DFT results

* OH-terminated m-HfO$_2$($\bar{1}$11) (terminal OH: 2.3 nm⁻², bridging OH: 2.3 nm⁻²), surface Hf atom (bonded to 6 O, and to Cl of the adsorbate; 1.6 Å below the adsorbate-free surface's top heavy atom; one of 2 alike) beside intact adsorbed HfCl4, coverage 0.76 × 10¹⁴ cm⁻²: r²SCAN on r²SCAN+rVV10 geometries (remark: partly dissociated, with a bond stretched by over 18%; at best metastable, as a reacted form is lower; a bond of the surface opens) Bader charge of Hf (ground state) 2.64 e, Bader charge of Hf (with the core hole, counting its charge) 2.77 e, range of the initial-state Hf 4f7/2 shifts over the like atoms (highest less lowest) 0.25 eV